Calculated properties

A Zn atom (bonded to 4 O; 2.51 Å from the defect) at an O vacancy holding one H (charge -1; as H on metal; the missing O was bonded to 1 In and 2 Zn; nearest metals Zn at 1.6 Å, Zn at 1.8 Å, In at 1.8 Å, In at 2.8 Å and Zn at 2.8 Å) in amorphous In-Ga-Zn oxide (In:Ga:Zn = 1:1:4) was studied in LAK on r²SCAN geometries (remark: such values missed their lab check; a learned potential made the glass; metals trap two of the electrons, and in HSE06 such forms are almost never as stable as charge +1), where its quadrupole coupling C_Q of ⁶⁷Zn equals -18.8 MHz.
Within DFT (r2SCAN), a Zn atom (neighbours O at 1.92, 1.93, 1.98 and 2.08 Å; nearest metal In at 2.90 Å; 2.21 Å from the defect) at an O vacancy (charge +2; the missing O was bonded to 1 In and 2 Zn; nearest metals Zn at 2.2 Å, In at 2.2 Å, Zn at 2.2 Å, Zn at 2.5 Å and Zn at 2.8 Å) in amorphous oxide of In and Zn in the atomic ratio 1:3 (remark: such values missed their lab check; a learned potential made the glass) is found to have a quadrupole coupling C_Q of ⁶⁷Zn of 24.7 MHz and a field-gradient asymmetry η of 0.34.
Within LAK on r²SCAN geometries, a Zn atom (bonded to 5 O at 1.97 to 2.27 Å) in amorphous indium gallium zinc oxide with an atomic ratio of In:Ga:Zn = 1:3:2 (non-defective cell, melt-quench realization 6) (remark: such values missed their lab check; a learned potential made the glass) is found to have a quadrupole coupling C_Q of ⁶⁷Zn of 23.2 MHz.
Within r²SCAN with semicore states, a Zn atom (bonded to 4 O at 1.87 to 2.04 Å) (the higher in coupling of 2 such) in amorphous indium gallium zinc oxide with an atomic ratio of In:Ga:Zn = 2:1:3 (non-defective cell, melt-quench realization 7) (remark: such values missed their lab check; a learned potential made the glass) is found to have a quadrupole coupling C_Q of ⁶⁷Zn of 20.9 MHz.
Within LAK on r²SCAN geometries, a Zn atom (bonded to 4 O at 1.91 to 2.02 Å) in amorphous oxide of Ga and Zn in the atomic ratio 2:1 (non-defective cell, melt-quench realization 6) (remark: such values missed their lab check; a learned potential made the glass) is found to have a quadrupole coupling C_Q of ⁶⁷Zn of -14.9 MHz.
Within LAK on r²SCAN geometries, a Zn atom (bonded to 4 O at 1.96 to 2.07 Å) in amorphous oxide of In and Zn in the atomic ratio 1:5 (non-defective cell, melt-quench realization 5) (remark: such values missed their lab check; a learned potential made the glass) is found to have a quadrupole coupling C_Q of ⁶⁷Zn of 16.8 MHz.
Within LAK on r²SCAN geometries, a Zn atom (bonded to 4 O; 3.54 Å from the defect) at interstitial H (charge -1; as a hydroxyl; nearest metals Zn at 2.5 Å, Zn at 2.5 Å, In at 2.6 Å, In at 2.9 Å and In at 3.1 Å) in amorphous In-Zn oxide (In:Zn = 1:1) (remark: such values missed their lab check; a learned potential made the glass; it may ionize in a larger cell; metals trap two of the electrons, and in HSE06 such forms are almost never as stable as charge +1; includes a lasting rearrangement of the glass) is found to have a quadrupole coupling C_Q of ⁶⁷Zn of 26.6 MHz.
A Zn atom (bonded to 4 O at 1.94 to 1.97 Å) in amorphous oxide of Ga and Zn in the atomic ratio 1:5 (non-defective cell, melt-quench realization 7) was studied in LAK on r²SCAN geometries (remark: such values missed their lab check; a learned potential made the glass), where its quadrupole coupling C_Q of ⁶⁷Zn equals -9.6 MHz.
Within DFT (r2SCAN), a Zn atom (bonded to 5 O; 3.98 Å from the defect) at an O vacancy holding two H (charge 0; as two H on metals; the missing O was bonded to 4 Zn; nearest metals Zn at 1.9 Å, Zn at 1.9 Å, Zn at 1.9 Å, Zn at 2.2 Å and Ga at 3.5 Å) in amorphous indium gallium zinc oxide with an atomic ratio of In:Ga:Zn = 5:1:6 (remark: such values missed their lab check; a learned potential made the glass; the sign means little, as η is near 1) is found to have a quadrupole coupling C_Q of ⁶⁷Zn of -19.0 MHz and a field-gradient asymmetry η of 1.
Within HSE06 on r²SCAN geometries, a Zn atom (bonded to 5 O; 3.86 Å from the defect) at an O vacancy (charge +2; the missing O was bonded to 3 Ga; nearest metals Ga at 2.0 Å, Ga at 2.2 Å, Ga at 2.2 Å, Ga at 3.1 Å and Ga at 3.6 Å) in amorphous oxide of Ga and Zn in the atomic ratio 5:1 (remark: such values missed their lab check; a learned potential made the glass) is found to have a quadrupole coupling C_Q of ⁶⁷Zn of -11.8 MHz.
A Zn atom (bonded to 4 O; 3.31 Å from the defect) at an O vacancy holding two H (charge 0; as two H on metals; the missing O was bonded to 1 Ga and 3 Zn; nearest metals Ga at 1.7 Å, Zn at 2.2 Å, Zn at 2.4 Å, Zn at 2.5 Å and Zn at 3.3 Å) in amorphous Ga-Zn oxide (Ga:Zn = 1:2) was studied in LAK on r²SCAN geometries (remark: such values missed their lab check; a learned potential made the glass; includes a lasting rearrangement of the glass), where its quadrupole coupling C_Q of ⁶⁷Zn equals -13.4 MHz.
A Zn atom (bonded to 4 O; 2.37 Å from the defect) at interstitial H (charge -1; as a hydroxyl; nearest metals Zn at 2.4 Å, Zn at 2.5 Å, In at 2.7 Å, In at 2.8 Å and In at 3.0 Å) in amorphous oxide of In and Zn in the atomic ratio 2:1 was studied in HSE06 on r²SCAN geometries (remark: such values missed their lab check; a learned potential made the glass; metals trap two of the electrons, and in HSE06 such forms are almost never as stable as charge +1; includes a lasting rearrangement of the glass), where its quadrupole coupling C_Q of ⁶⁷Zn equals 21.2 MHz.
A Zn atom (with a share of the trapped electrons; neighbours O at 1.99, 2.05 and 2.05 Å; nearest metal Zn at 2.51 Å; 4.37 Å from the defect) at interstitial H (charge -1; as a hydroxyl; nearest metals Zn at 2.5 Å, Ga at 2.5 Å, Zn at 2.5 Å, Ga at 2.7 Å and Zn at 3.0 Å) in amorphous In-Ga-Zn oxide (In:Ga:Zn = 1:3:6) was studied in HSE06 on r²SCAN geometries (remark: such values missed their lab check; a learned potential made the glass; metals trap two of the electrons, and in HSE06 such forms are almost never as stable as charge +1; includes a lasting rearrangement of the glass), where its quadrupole coupling C_Q of ⁶⁷Zn equals 7.4 MHz and its field-gradient asymmetry η equals 0.61.
A Zn atom (bonded to 4 O at 1.91 to 1.99 Å) in amorphous oxide of Ga and Zn in the atomic ratio 1:1 (non-defective cell, melt-quench realization 7) was studied in r²SCAN with semicore states (remark: such values missed their lab check; a learned potential made the glass), where its quadrupole coupling C_Q of ⁶⁷Zn equals 19.4 MHz.
Within LAK on r²SCAN geometries, a Zn atom (bonded to 4 O; 3.46 Å from the defect) at interstitial H (charge +1; as a hydroxyl; nearest metals Zn at 2.5 Å, In at 2.6 Å, Zn at 2.6 Å, Zn at 2.6 Å and In at 3.0 Å) in amorphous oxide of In and Zn in the atomic ratio 1:2 (remark: such values missed their lab check; a learned potential made the glass; includes a lasting rearrangement of the glass) is found to have a quadrupole coupling C_Q of ⁶⁷Zn of -21.1 MHz.
Within LAK on r²SCAN geometries, a Zn atom (bonded to 4 O at 1.90 to 2.28 Å) in amorphous In-Ga-Zn oxide (In:Ga:Zn = 1:1:2) (defect-free, quenched sample 8) (remark: such values missed their lab check; a learned potential made the glass) is found to have a quadrupole coupling C_Q of ⁶⁷Zn of 36.4 MHz.
A Zn atom (bonded to 4 O; 3.59 Å from the defect) at an O vacancy (charge +2; the missing O was bonded to 2 Ga and 1 Zn; nearest metals Ga at 2.5 Å, Zn at 2.7 Å, Ga at 2.7 Å, Ga at 2.9 Å and Ga at 3.1 Å) in amorphous indium gallium zinc oxide with an atomic ratio of In:Ga:Zn = 1:2:1 was studied in HSE06 on r²SCAN geometries (remark: such values missed their lab check; a learned potential made the glass), where its quadrupole coupling C_Q of ⁶⁷Zn equals -37.5 MHz.
A Zn atom (bonded to 4 O; 3.52 Å from the defect) at an O vacancy holding one H (charge -1; as H on metal; the missing O was bonded to 2 In and 2 Zn; nearest metals In at 2.0 Å, Zn at 2.0 Å, In at 2.1 Å, Zn at 2.3 Å and Ga at 3.4 Å) in amorphous indium gallium zinc oxide with an atomic ratio of In:Ga:Zn = 2:1:2 was studied in HSE06 on r²SCAN geometries (remark: such values missed their lab check; a learned potential made the glass; it may ionize in a larger cell; metals trap two of the electrons, and in HSE06 such forms are almost never as stable as charge +1), where its quadrupole coupling C_Q of ⁶⁷Zn equals 23.0 MHz.
A Zn atom (bonded to 4 O; 2.10 Å from the defect) at an O vacancy (charge +2; the missing O was bonded to 2 In and 1 Zn; nearest metals Zn at 2.1 Å, In at 2.5 Å, In at 2.5 Å, Zn at 2.6 Å and In at 3.4 Å) in amorphous In-Zn oxide (In:Zn = 5:1) was studied in HSE06 on r²SCAN geometries (remark: such values missed their lab check; a learned potential made the glass), where its quadrupole coupling C_Q of ⁶⁷Zn equals 22.5 MHz.
Within DFT (r2SCAN), a Zn atom (bonded to 4 O; 3.49 Å from the defect) at interstitial H (charge +1; as a hydroxyl; nearest metals Ga at 2.4 Å, Zn at 2.5 Å, Ga at 2.8 Å, Zn at 2.9 Å and Ga at 3.1 Å) in amorphous In-Ga-Zn oxide (In:Ga:Zn = 3:2:1) (remark: such values missed their lab check; a learned potential made the glass) is found to have a quadrupole coupling C_Q of ⁶⁷Zn of -19.2 MHz and a field-gradient asymmetry η of 0.56.
Within LAK on r²SCAN geometries, a Zn atom (bonded to 4 O at 1.93 to 1.99 Å) in amorphous In-Ga-Zn oxide (In:Ga:Zn = 2:3:1) (defect-free, quenched sample 4) (remark: such values missed their lab check; a learned potential made the glass) is found to have a quadrupole coupling C_Q of ⁶⁷Zn of -13.8 MHz.